We ran HSE on As_N in wurtzite aluminium nitride (remark: the host's gap may be too narrow) and found that its transition level above valence band (+1/0) is 1.25 eV and its transition level below conduction band (+1/0) is 4.35 eV.
When Mo_Hf in zircon-type hafnium orthosilicate is calculated with DD-RSH-CAM (remark: less sure for a partly filled d or f shell), the transition level above valence band (+2/+1) is 2.21 eV, the transition level below conduction band (+2/+1) is 6.65 eV, the transition level above valence band (+1/0) is 3.59 eV, the transition level below conduction band (+1/0) is 5.28 eV, the transition level above valence band (0/-1) is 5.04 eV and the transition level below conduction band (0/-1) is 3.82 eV.
When Na_Ta in LiNbO3-type lithium metatantalate is calculated with DD-RSH-CAM, the transition level above valence band (+4/+3) is 2.27 eV, the transition level below conduction band (+4/+3) is 4.35 eV, the transition level above valence band (-1/-2) is 2.62 eV, the transition level below conduction band (-1/-2) is 4.00 eV, the transition level above valence band (-2/-4) is 2.74 eV and the transition level below conduction band (-2/-4) is 3.88 eV.
We ran HSE on Ru_i in wurtzite cadmium(II) selenide (remark: a lower state may be missing; spin-orbit coupling matters here, and is left out; less sure for a partly filled d or f shell; this method missed its lab check) and found that its transition level above valence band (+2/+1) is 0.70 eV and its transition level below conduction band (+2/+1) is 0.88 eV.
We ran G0W0 from r²SCAN + r²SCAN relaxation energies on In_Mg in magnesium aluminum oxide spinel (remark: the host's gap may be too narrow; not converged with the cell's size; not checked against measurements) and found that its transition level above valence band (+1/0) is 6.75 eV and its transition level above valence band (0/-1) is 7.47 eV.
We ran r²SCAN on a-InGaZnO (In:Ga:Zn = 1:2:1) with one O atom replaced by N (at an O site originally bonded to Ga at 1.95 Å, Ga at 1.98 Å, Zn at 2.03 Å, In at 2.16 Å) (remark: a learned potential made the glass; not checked against measurements, and a related check on crystals missed; one site in one model) and found that its transition level above valence band (+1/-1) is 0.94 eV.
When S_O in magnesia (space group No. 225) (in its lowest form at each charge) is calculated with DD-r²SCAN (remark: not checked against measurements), the transition level above valence band (+2/+1) is 1.40 eV, the pressure coefficient of the transition level's height above the valence band (+2/+1) is -30 meV/GPa and the pressure coefficient of the transition level's depth below the conduction band (+2/+1) is 94 meV/GPa.
We ran HSE on Pt_i in quartz (silicon dioxide) (space group No. 154) (in its lowest form at each charge) (remark: not checked against measurements) and found that its transition level above valence band (+2/+1) is 1.91 eV.
We ran HSE on OH on an outer site of N in free-standing monolayer MoSi2N4 (remark: such values missed their lab check) and found that its transition level above valence band (+1/0) is -0.02 eV, its transition level below conduction band (+1/0) is 2.31 eV and its transition level relative to the vacuum level (+1/0) is -5.82 eV.
We ran r²SCAN+rVV10 with HSE06 band edges on K_W in tungstenite (tungsten disulphide) (space group No. 194) (remark: not converged with the cell's size; a lower state may be missing) and found that its transition level above valence band (-1/-2) is 0.83 eV and its transition level below conduction band (-1/-2) is 0.75 eV.
We ran DD-r²SCAN on a B_Si-H_i pair in β-trisilicon tetranitride (space group No. 176) (net spin 1 μB at charge -1 and 0 μB at charge -2, in a metastable form at charge -2) (remark: one charge is never the lowest (negative U); it has rearranged away from the named sites; the pair isn't bound at some charges) and found that its transition level above valence band (-1/-2) is 3.91 eV and its transition level below conduction band (-1/-2) is 3.04 eV.
When Ru_Ti in tetragonal lead titanium oxide (space group No. 99) is calculated with HSE (remark: less sure for a partly filled d or f shell; the host's gap is unsure), the transition level above valence band (+1/0) is 1.11 eV, the transition level below conduction band (+1/0) is 2.04 eV, the transition level above valence band (0/-1) is 1.96 eV, the transition level below conduction band (0/-1) is 1.18 eV, the transition level above valence band (-1/-2) is 2.30 eV and the transition level below conduction band (-1/-2) is 0.84 eV.
We ran HISS on a Sb_Si-N_i pair in diamond cubic elemental silicon (space group No. 227) (net spin 1 μB at charge +1 and 0 μB at charge 0) (remark: this method missed its lab check) and found that its transition level above valence band (+1/0) is 0.60 eV and its transition level below conduction band (+1/0) is 0.82 eV.
We ran r²SCAN with HSE06 band edges on Ge_Mg in rutile magnesium difluoride (space group No. 136) (remark: the host's gap may be too narrow) and found that its transition level above valence band (0/-1) is 8.86 eV and its transition level below conduction band (0/-1) is 0.61 eV.
We ran HSE06 (relaxed in HSE06) on interstitial oxygen in amorphous indium gallium zinc oxide (In:Ga:Zn = 3:2:1) (at a site where it rests at charge 0 as a peroxide ion, with O bonded to Ga at 1.93 Å, In at 2.28 Å, and O bonded to In at 2.25 Å) (remark: a learned potential made the glass; not checked against measurements, and a related check on crystals missed; one site in one model; includes a lasting rearrangement of the glass) and found that its transition level above valence band (0/-2) is 1.81 eV.
When interstitial O in amorphous In-Ga-Zn oxide (In:Ga:Zn = 1:1:4) (at a site where it rests at charge 0 as a peroxide ion, with O bonded to Ga at 1.87 Å, Zn at 2.01 Å, and O bonded to In at 2.10 Å, Ga at 2.16 Å) is calculated with HSE (remark: a learned potential made the glass; not checked against measurements, and a related check on crystals missed; one site in one model; includes a lasting rearrangement of the glass), the transition level above valence band (0/-2) is 0.81 eV.
We ran DD-r²SCAN on interstitial H in Si2N2O (space group Cmc21) (net spin 1 μB at charge 0 and 0 μB at charge -1) (remark: one charge is never the lowest (negative U)) and found that its transition level above valence band (0/-1) is 4.24 eV and its transition level below conduction band (0/-1) is 3.80 eV.
When a Sn_In-v_In pair in indium gallium zinc oxide (space group No. 10) (with its cations ordered, in its lowest form at each charge) is calculated with HSE (remark: not checked against measurements), the transition level above valence band (-1/-2) is 1.27 eV, the pressure coefficient of the transition level's height above the valence band (-1/-2) is -6 meV/GPa and the pressure coefficient of the transition level's depth below the conduction band (-1/-2) is 29 meV/GPa.
We ran DD-RSH-CAM on P_i in YAG (yttrium aluminum garnet) (remark: a lower state may be missing; an unsure finite-size correction; the host's gap may be too wide; this method missed its lab check) and found that its transition level above valence band (+5/+3) is 3.57 eV and its transition level below conduction band (+5/+3) is 4.52 eV.
We ran HSE on In_Y in cubic yttrium(III) oxide (on the 8a site with 6 O neighbours at a mean 2.28 Å) (remark: the host's gap may be too narrow) and found that its transition level above valence band (0/-2) is 4.78 eV and its transition level below conduction band (0/-2) is 0.87 eV.
We ran r²SCAN+rVV10 + SOC on gallium atom replacing tungsten in a free-standing 2H-WSe2 monolayer (remark: such values missed their lab check) and found that its transition level above valence band (+1/0) is -0.20 eV, its transition level below conduction band (+1/0) is 1.61 eV, its transition level relative to the vacuum level (+1/0) is -5.29 eV, its transition level above valence band (0/-1) is 0.75 eV, its transition level below conduction band (0/-1) is 0.66 eV and its transition level relative to the vacuum level (0/-1) is -4.34 eV.
When Mn_i in monoclinic hafnium dioxide (space group No. 14) is calculated with HSE (remark: a lower state may be missing; less sure for a partly filled d or f shell; the host's gap may be too narrow; this method missed its lab check), the transition level above valence band (+3/+2) is 2.14 eV, the transition level below conduction band (+3/+2) is 3.55 eV, the transition level above valence band (+2/+1) is 4.03 eV and the transition level below conduction band (+2/+1) is 1.65 eV.
When Se_In in free-standing monolayer InSe is calculated with r²SCAN+rVV10 (remark: such values missed their lab check), the transition level above valence band (0/-1) is 0.97 eV, the transition level below conduction band (0/-1) is 1.10 eV, the transition level relative to the vacuum level (0/-1) is -5.30 eV, the transition level above valence band (-1/-2) is 2.52 eV, the transition level below conduction band (-1/-2) is -0.45 eV and the transition level relative to the vacuum level (-1/-2) is -3.75 eV.
We ran DD-RSH-CAM on Mg_Mo in 3R-molybdenum(IV) sulfide (space group No. 160) (remark: a lower state may be missing) and found that its transition level above valence band (0/-1) is 0.15 eV, its transition level below conduction band (0/-1) is 1.23 eV, its transition level above valence band (-1/-2) is 0.74 eV and its transition level below conduction band (-1/-2) is 0.64 eV.